Calculated properties

bare (100) face of TiN, surface Ti atom (bonded to 5 N, and to Si of the adsorbate; level with the adsorbate-free surface's top heavy atom) beside the adsorbed product of the step SiMe2(NMe2)2 → SiMe2(NMe2)* + NMe2*, coverage 0.86 per nm² by r2SCAN+rVV10 (remark: the product may have lower forms) → shortest bond length Ti-N 2.10 Å, longest bond length Ti-N 2.16 Å, bond length Ti-Si (to the adsorbate) 2.61 Å